Relaxed structures from a DFT study of the reaction O-H* + GeH4 → O-GeH3* + H2 (first ligand exchange) on hydroxylated α-Al2O3(0001), with 15.3 bridging OH per nm²

They can include metastable forms, forms that only their symmetry keeps from distorting, and reference structures, such as a clean host or a free molecule. Many lattices were held, and may come from another functional. Learned potentials proposed many of the starting structures, and made any amorphous part.

A slab (49 Al, 1 Ge, 23 H and 84 O atoms), relaxed in r2SCAN+rVV10 with the first 35 atoms held:
157
Lattice="12.5758 0 0 -6.2879 10.891 0 0 0 27.5" pbc="T T F"
Al 0.001 0 6
Al 8.085 1.556 6
Al 3.594 3.112 6
Al -0.897 4.668 6
Al 7.187 6.224 6
Al 2.696 7.78 6
Al -1.796 9.335 6
O 11.002 0.59 6.137
O 1.299 1.069 6.137
O 3.871 1.453 6.137
O 6.511 2.146 6.137
O 9.383 2.625 6.137
O -0.621 3.009 6.137
O 2.019 3.702 6.137
O 4.892 4.181 6.137
O 7.464 4.565 6.137
O -2.472 5.258 6.137
O 0.401 5.737 6.137
O 2.972 6.121 6.137
O 5.612 6.814 6.137
O -4.091 7.293 6.137
O -1.519 7.677 6.137
O 1.121 8.369 6.137
O 3.994 8.848 6.137
O 6.565 9.233 6.137
O -3.37 9.925 6.137
O -0.498 10.404 6.137
O 2.074 10.789 6.137
Al 5.391 1.038 7.002
Al 0.899 2.594 7.002
Al 8.984 4.149 7.002
Al 4.492 5.705 7.002
Al 0.001 7.261 7.002
Al -4.491 8.817 7.002
Al 3.594 10.373 7.002
Al 2.696 0.519 7.279
Al 10.78 2.075 7.279
Al 6.288 3.631 7.28
Al 1.798 5.187 7.28
Al -2.694 6.742 7.279
Al 5.39 8.299 7.28
Al 0.899 9.855 7.279
O 4.277 0.066 8.279
O 6.788 0.559 8.277
O 9.599 0.932 8.278
O -0.215 1.623 8.278
O 2.297 2.115 8.276
O 5.107 2.487 8.278
O 7.869 3.178 8.28
O 10.38 3.671 8.275
O 0.617 4.045 8.278
O 3.378 4.736 8.282
O 5.889 5.226 8.275
O 8.7 5.599 8.277
O -1.112 6.289 8.281
O 1.398 6.782 8.278
O 4.206 7.154 8.281
O 6.971 7.846 8.278
O -3.093 8.338 8.276
O -0.282 8.711 8.277
O 2.479 9.403 8.278
O 4.992 9.895 8.276
O -4.773 10.268 8.277
Al 0.002 0.001 9.149
Al -0.897 4.665 9.15
Al 7.185 6.221 9.148
Al 2.694 7.781 9.148
Al -1.793 9.333 9.147
Al 8.087 1.555 9.151
Al 3.594 3.111 9.151
Al 5.389 1.038 9.607
Al 0.898 2.598 9.609
Al 8.98 4.15 9.607
Al 4.486 5.705 9.611
Al 0.001 7.259 9.609
Al -4.493 8.818 9.605
Al 3.593 10.374 9.607
O 8.362 0.12 10.463
O 11.187 0.478 10.463
O 1.112 0.965 10.462
O 3.87 1.676 10.46
O 6.697 2.031 10.465
O 9.196 2.52 10.463
O -0.627 3.234 10.454
O 2.208 3.589 10.465
O 4.707 4.074 10.464
O 7.462 4.788 10.461
O -2.288 5.146 10.462
O 0.217 5.633 10.473
O 2.96 6.342 10.474
O 5.8 6.7 10.457
O 8.297 7.187 10.459
O -1.52 7.9 10.46
O 1.307 8.261 10.462
O 3.806 8.741 10.457
O 6.565 9.459 10.457
O -3.185 9.813 10.462
O -0.684 10.298 10.462
Al 2.695 0.517 11.383
Al 10.781 2.075 11.383
Al 6.291 3.627 11.385
Al 1.801 5.181 11.413
Al -2.7 6.739 11.379
Al 5.397 8.3 11.376
Al 0.902 9.851 11.382
Al 12.554 0.021 11.717
Al 8.065 1.574 11.719
Al 3.576 3.127 11.716
Al -0.919 4.69 11.714
Al 7.162 6.242 11.715
Al 2.682 7.79 11.712
Al -1.821 9.355 11.711
O 0.622 4.201 12.543
O 4.237 7.322 12.531
O 6.946 0.434 12.608
H 4.82 0.603 12.643
O 9.607 1.102 12.564
O -0.423 1.544 12.62
O 2.449 1.996 12.605
H 0.334 2.158 12.631
O 5.117 2.649 12.562
O 7.661 3.096 12.624
O -2.042 3.56 12.606
H 8.416 3.711 12.646
O 3.174 4.64 12.629
O 6.039 5.109 12.605
O 8.705 5.767 12.561
O -1.32 6.217 12.619
O 1.572 6.679 12.646
H -0.594 6.865 12.588
O 6.767 7.767 12.619
O -2.944 8.222 12.6
H 7.524 8.379 12.642
O -0.281 8.88 12.566
O 2.275 9.305 12.631
O 5.139 9.779 12.599
O -4.768 10.435 12.56
O -2.219 10.874 12.622
H 3.92 5.265 12.653
H 3.035 9.914 12.66
H 7.35 0.15 13.433
H 2.848 1.709 13.431
H -1.644 3.275 13.433
H 6.432 4.83 13.437
H -2.549 7.938 13.429
H 5.525 9.485 13.429
H 9.774 1.365 13.47
H 5.282 2.913 13.468
H 0.813 4.36 13.469
H 8.87 6.031 13.467
H 4.423 7.502 13.452
H -0.149 9.183 13.465
H -4.601 10.692 13.467
Ge 1.628 6.68 14.411
H 1.111 5.337 14.946
H 3.048 6.893 14.937
H 0.711 7.785 14.937

A slab (49 Al, 1 Ge, 23 H and 84 O atoms), relaxed in r2SCAN+rVV10 with the first 35 atoms held:
157
Lattice="12.5758 0 0 -6.2879 10.891 0 0 0 27.5" pbc="T T F"
Al 0.001 0 6
Al 8.085 1.556 6
Al 3.594 3.112 6
Al -0.897 4.668 6
Al 7.187 6.224 6
Al 2.696 7.78 6
Al -1.796 9.335 6
O 11.002 0.59 6.137
O 1.299 1.069 6.137
O 3.871 1.453 6.137
O 6.511 2.146 6.137
O 9.383 2.625 6.137
O -0.621 3.009 6.137
O 2.019 3.702 6.137
O 4.892 4.181 6.137
O 7.464 4.565 6.137
O -2.472 5.258 6.137
O 0.401 5.737 6.137
O 2.972 6.121 6.137
O 5.612 6.814 6.137
O -4.091 7.293 6.137
O -1.519 7.677 6.137
O 1.121 8.369 6.137
O 3.994 8.848 6.137
O 6.565 9.233 6.137
O -3.37 9.925 6.137
O -0.498 10.404 6.137
O 2.074 10.789 6.137
Al 5.391 1.038 7.002
Al 0.899 2.594 7.002
Al 8.984 4.149 7.002
Al 4.492 5.705 7.002
Al 0.001 7.261 7.002
Al -4.491 8.817 7.002
Al 3.594 10.373 7.002
Al 2.696 0.519 7.278
Al 10.78 2.075 7.279
Al 6.288 3.63 7.279
Al 1.798 5.187 7.28
Al -2.693 6.742 7.279
Al 5.389 8.3 7.28
Al 0.9 9.854 7.279
O 4.278 0.064 8.278
O 6.788 0.56 8.277
O 9.598 0.934 8.277
O -0.214 1.623 8.278
O 2.297 2.114 8.275
O 5.106 2.488 8.279
O 7.867 3.18 8.282
O 10.379 3.672 8.275
O 0.617 4.044 8.278
O 3.378 4.734 8.281
O 5.888 5.226 8.278
O 8.697 5.599 8.278
O -1.111 6.288 8.28
O 1.401 6.78 8.28
O 4.206 7.153 8.282
O 6.97 7.847 8.277
O -3.092 8.337 8.274
O -0.279 8.709 8.276
O 2.479 9.404 8.277
O 4.991 9.896 8.275
O -4.772 10.268 8.276
Al 3.591 3.11 9.146
Al -0.896 4.664 9.149
Al 7.183 6.226 9.144
Al -1.79 9.33 9.146
Al 0.002 0.001 9.152
Al 8.088 1.555 9.152
Al 2.694 7.786 9.155
Al 5.391 1.032 9.605
Al 0.894 2.594 9.609
Al 8.977 4.152 9.607
Al 4.485 5.707 9.609
Al 0.008 7.256 9.61
Al -4.492 8.821 9.602
Al 3.594 10.377 9.609
O 8.362 0.126 10.461
O 11.189 0.486 10.46
O 1.115 0.964 10.463
O 3.868 1.666 10.456
O 6.693 2.034 10.464
O 9.19 2.525 10.466
O -0.628 3.234 10.453
O 2.205 3.582 10.465
O 4.699 4.074 10.469
O 7.454 4.795 10.469
O -2.289 5.146 10.462
O 0.22 5.63 10.474
O 2.969 6.327 10.484
O 5.796 6.707 10.464
O 8.304 7.186 10.45
O -1.515 7.896 10.457
O 1.315 8.25 10.462
O 3.805 8.742 10.453
O 6.569 9.467 10.45
O -3.179 9.806 10.459
O -0.676 10.294 10.461
Al 2.697 0.498 11.382
Al 10.777 2.077 11.385
Al 6.281 3.631 11.372
Al 1.803 5.176 11.418
Al -2.693 6.738 11.377
Al 5.398 8.332 11.384
Al 0.917 9.843 11.38
Al -0.016 0.033 11.727
Al 8.056 1.584 11.723
Al 3.56 3.088 11.707
Al -0.917 4.688 11.713
Al 7.175 6.265 11.701
Al 2.71 7.773 11.726
Al -1.807 9.348 11.71
O 5.118 2.66 12.55
O 0.622 4.199 12.549
O 6.946 0.436 12.611
H 4.835 0.584 12.637
O 9.597 1.12 12.566
O -0.423 1.556 12.621
O 2.443 1.966 12.602
H 0.326 2.179 12.635
O 7.637 3.122 12.618
O -2.047 3.566 12.602
H 8.397 3.732 12.644
O 5.988 5.169 12.614
O 8.696 5.767 12.564
O -1.317 6.214 12.617
H -0.592 6.863 12.594
O 4.26 7.453 12.608
O 6.785 7.784 12.597
O -2.935 8.217 12.598
H 7.533 8.406 12.631
O -0.268 8.869 12.561
O 2.281 9.305 12.613
O 5.124 9.815 12.571
O -4.763 10.421 12.554
O -2.21 10.864 12.62
O 3.156 4.581 12.652
H 3.981 5.082 12.68
O 1.604 6.662 12.655
H 3.054 9.898 12.652
H 4.682 6.635 12.887
H 7.357 0.144 13.43
H 2.828 1.689 13.437
H -1.66 3.283 13.435
H 6.377 4.877 13.445
H -2.543 7.936 13.429
H 5.362 9.444 13.424
H 9.78 1.353 13.476
H 5.305 2.842 13.471
H 0.788 4.393 13.474
H 8.857 6.049 13.465
H -0.122 9.153 13.465
H -4.597 10.651 13.468
Ge 1.681 6.675 14.426
H 1.015 5.39 14.946
H 3.111 6.751 14.942
H 0.852 7.856 14.935

A slab (49 Al, 1 Ge, 23 H and 84 O atoms), relaxed in r2SCAN+rVV10 with the first 35 atoms held:
157
Lattice="12.5758 0 0 -6.2879 10.891 0 0 0 27.5" pbc="T T F"
Al 0.001 0 6
Al 8.085 1.556 6
Al 3.594 3.112 6
Al -0.897 4.668 6
Al 7.187 6.224 6
Al 2.696 7.78 6
Al -1.796 9.335 6
O 11.002 0.59 6.137
O 1.299 1.069 6.137
O 3.871 1.453 6.137
O 6.511 2.146 6.137
O 9.383 2.625 6.137
O -0.621 3.009 6.137
O 2.019 3.702 6.137
O 4.892 4.181 6.137
O 7.464 4.565 6.137
O -2.472 5.258 6.137
O 0.401 5.737 6.137
O 2.972 6.121 6.137
O 5.612 6.814 6.137
O -4.091 7.293 6.137
O -1.519 7.677 6.137
O 1.121 8.369 6.137
O 3.994 8.848 6.137
O 6.565 9.233 6.137
O -3.37 9.925 6.137
O -0.498 10.404 6.137
O 2.074 10.789 6.137
Al 5.391 1.038 7.002
Al 0.899 2.594 7.002
Al 8.984 4.149 7.002
Al 4.492 5.705 7.002
Al 0.001 7.261 7.002
Al -4.491 8.817 7.002
Al 3.594 10.373 7.002
Al 2.695 0.518 7.28
Al 10.781 2.074 7.279
Al 6.289 3.631 7.278
Al 1.798 5.187 7.28
Al -2.694 6.743 7.278
Al 5.389 8.299 7.28
Al 0.9 9.854 7.278
O 4.277 0.068 8.278
O 6.788 0.56 8.276
O 9.6 0.933 8.277
O -0.214 1.623 8.281
O 2.296 2.118 8.283
O 5.108 2.488 8.278
O 7.87 3.178 8.278
O 10.382 3.671 8.276
O 0.619 4.042 8.281
O 3.376 4.731 8.283
O 5.886 5.223 8.278
O 8.699 5.599 8.274
O -1.113 6.29 8.278
O 1.398 6.78 8.276
O 4.205 7.151 8.28
O 6.97 7.846 8.277
O -3.092 8.339 8.274
O -0.282 8.711 8.275
O 2.479 9.403 8.275
O 4.992 9.895 8.275
O -4.773 10.268 8.278
Al 8.088 1.554 9.149
Al 3.597 3.109 9.149
Al -0.895 4.666 9.145
Al 7.184 6.223 9.144
Al -1.793 9.333 9.145
Al 2.693 7.781 9.153
Al -6.288 10.89 9.156
Al 5.393 1.038 9.606
Al 0.896 2.594 9.613
Al 8.98 4.149 9.603
Al 4.483 5.706 9.613
Al 0.004 7.26 9.606
Al -4.496 8.821 9.605
Al 3.593 10.371 9.608
O 8.307 7.187 10.449
O 8.361 0.124 10.458
O 11.187 0.478 10.465
O 1.111 0.965 10.467
O 3.867 1.675 10.456
O 6.698 2.038 10.461
O 9.196 2.521 10.462
O -0.624 3.232 10.463
O 2.201 3.593 10.495
O 4.697 4.072 10.473
O 7.464 4.793 10.456
O -2.291 5.146 10.457
O 0.209 5.626 10.462
O 2.958 6.323 10.471
O 5.799 6.7 10.462
O -1.515 7.901 10.457
O 1.311 8.256 10.454
O 3.805 8.738 10.451
O 6.564 9.46 10.458
O -3.182 9.811 10.46
O -0.68 10.299 10.462
Al 2.693 0.51 11.377
Al 10.779 2.068 11.384
Al 6.293 3.644 11.379
Al 1.78 5.182 11.409
Al -2.691 6.744 11.375
Al 5.391 8.301 11.401
Al 0.912 9.844 11.377
Al 12.55 0.011 11.733
Al 8.062 1.579 11.714
Al 3.582 3.116 11.714
Al -0.939 4.684 11.704
Al 7.186 6.26 11.705
Al 2.707 7.788 11.72
Al -1.812 9.353 11.71
O 5.132 2.664 12.547
O 6.945 0.441 12.614
H 4.842 0.583 12.617
O 9.599 1.105 12.563
O -0.428 1.539 12.629
O 2.464 1.981 12.614
O 7.653 3.104 12.623
O 10.52 3.553 12.602
O 0.583 4.229 12.6
O 6.041 5.144 12.588
O 8.715 5.767 12.557
O -1.32 6.213 12.615
H 4.487 6.438 12.624
O 1.531 6.681 12.569
H -0.573 6.837 12.607
O 4.235 7.373 12.597
O 6.79 7.776 12.6
O -2.935 8.222 12.599
H 7.535 8.401 12.625
O -0.274 8.883 12.568
O 2.277 9.312 12.61
O 5.118 9.777 12.583
H 3.046 9.91 12.647
O -4.762 10.432 12.558
O -2.212 10.873 12.619
H 0.327 2.152 12.662
H 8.411 3.715 12.656
O 3.173 4.623 12.657
H 7.38 0.139 13.417
H 2.874 1.646 13.416
H -1.649 3.266 13.425
H 6.406 4.875 13.435
H -2.535 7.934 13.424
H 5.367 9.409 13.435
H 9.773 1.357 13.47
H 5.433 2.679 13.454
H 0.623 4.601 13.484
H 8.869 6.05 13.459
H 1.682 6.604 13.512
H -0.13 9.193 13.462
H -4.602 10.657 13.475
Ge 3.289 4.657 14.414
H 4.428 5.567 14.856
H 3.488 3.238 14.956
H 1.963 5.202 14.983

A slab (49 Al, 1 Ge, 23 H and 84 O atoms), relaxed in r2SCAN+rVV10 with the first 35 atoms held:
157
Lattice="12.5758 0 0 -6.2879 10.891 0 0 0 27.5" pbc="T T F"
Al 0.001 0 6
Al 8.085 1.556 6
Al 3.594 3.112 6
Al -0.897 4.668 6
Al 7.187 6.224 6
Al 2.696 7.78 6
Al -1.796 9.335 6
O 11.002 0.59 6.137
O 1.299 1.069 6.137
O 3.871 1.453 6.137
O 6.511 2.146 6.137
O 9.383 2.625 6.137
O -0.621 3.009 6.137
O 2.019 3.702 6.137
O 4.892 4.181 6.137
O 7.464 4.565 6.137
O -2.472 5.258 6.137
O 0.401 5.737 6.137
O 2.972 6.121 6.137
O 5.612 6.814 6.137
O -4.091 7.293 6.137
O -1.519 7.677 6.137
O 1.121 8.369 6.137
O 3.994 8.848 6.137
O 6.565 9.233 6.137
O -3.37 9.925 6.137
O -0.498 10.404 6.137
O 2.074 10.789 6.137
Al 5.391 1.038 7.002
Al 0.899 2.594 7.002
Al 8.984 4.149 7.002
Al 4.492 5.705 7.002
Al 0.001 7.261 7.002
Al -4.491 8.817 7.002
Al 3.594 10.373 7.002
Al 2.695 0.519 7.28
Al 10.78 2.074 7.279
Al 6.289 3.631 7.278
Al 1.798 5.187 7.28
Al -2.694 6.743 7.278
Al 5.389 8.299 7.281
Al 0.9 9.854 7.278
O 4.277 0.068 8.279
O 6.788 0.56 8.276
O 9.6 0.933 8.276
O -0.214 1.623 8.281
O 2.296 2.117 8.283
O 5.108 2.488 8.278
O 7.87 3.178 8.278
O 10.382 3.671 8.276
O 0.619 4.042 8.281
O 3.376 4.731 8.283
O 5.886 5.223 8.278
O 8.699 5.599 8.274
O -1.113 6.29 8.278
O 1.398 6.78 8.276
O 4.205 7.151 8.28
O 6.97 7.846 8.277
O -3.092 8.339 8.274
O -0.282 8.711 8.275
O 2.479 9.403 8.275
O 4.992 9.895 8.276
O -4.773 10.268 8.278
Al 8.088 1.554 9.149
Al 3.597 3.109 9.149
Al -0.896 4.667 9.145
Al 7.184 6.222 9.144
Al -1.793 9.333 9.146
Al 0.001 -0.001 9.156
Al 2.693 7.781 9.152
Al 5.392 1.038 9.606
Al 0.896 2.594 9.612
Al 8.979 4.149 9.603
Al 4.482 5.706 9.613
Al 0.004 7.26 9.606
Al -4.496 8.821 9.605
Al 3.593 10.371 9.608
O 8.306 7.187 10.449
O 8.361 0.124 10.457
O 11.187 0.479 10.465
O 1.111 0.965 10.467
O 3.866 1.675 10.456
O 6.698 2.038 10.461
O 9.196 2.521 10.461
O -0.624 3.232 10.463
O 2.201 3.593 10.494
O 4.697 4.073 10.473
O 7.464 4.793 10.456
O -2.291 5.146 10.457
O 0.209 5.626 10.462
O 2.958 6.323 10.471
O 5.798 6.7 10.463
O -1.516 7.901 10.457
O 1.311 8.257 10.453
O 3.806 8.739 10.451
O 6.564 9.46 10.459
O -3.182 9.812 10.46
O -0.68 10.299 10.462
Al 2.693 0.51 11.378
Al 10.779 2.068 11.385
Al 6.294 3.644 11.379
Al 1.78 5.182 11.408
Al -2.691 6.744 11.376
Al 5.39 8.301 11.401
Al 0.912 9.844 11.377
Al 12.55 0.011 11.732
Al 8.061 1.579 11.715
Al 3.582 3.116 11.713
Al -0.939 4.685 11.704
Al 7.185 6.26 11.704
Al 2.706 7.787 11.719
Al -1.812 9.353 11.71
O 5.132 2.662 12.546
O 6.946 0.44 12.614
H 4.841 0.584 12.619
O 9.599 1.105 12.562
O -0.428 1.539 12.629
O 2.464 1.982 12.616
O 7.653 3.104 12.623
O 10.519 3.554 12.601
O 0.583 4.228 12.598
O 6.04 5.143 12.59
O 8.714 5.768 12.558
O -1.321 6.213 12.616
H 4.487 6.439 12.625
O 1.53 6.681 12.568
H -0.574 6.837 12.606
O 4.234 7.374 12.596
O 6.789 7.776 12.601
O -2.936 8.222 12.599
H 7.534 8.401 12.626
O -0.274 8.881 12.567
O 2.277 9.311 12.61
O 5.117 9.778 12.584
H 3.047 9.908 12.647
O -4.763 10.432 12.558
O -2.212 10.873 12.62
H 0.326 2.153 12.662
H 8.411 3.714 12.655
O 3.174 4.624 12.656
H 7.38 0.137 13.417
H 2.877 1.645 13.416
H -1.653 3.268 13.425
H 6.413 4.875 13.434
H -2.538 7.934 13.425
H 5.368 9.408 13.435
H 9.775 1.352 13.47
H 5.426 2.694 13.456
H 0.629 4.594 13.484
H 8.866 6.051 13.46
H 1.675 6.61 13.513
H -0.126 9.185 13.464
H -4.604 10.66 13.475
Ge 3.287 4.669 14.412
H 4.395 5.62 14.849
H 3.532 3.258 14.957
H 1.943 5.172 14.979
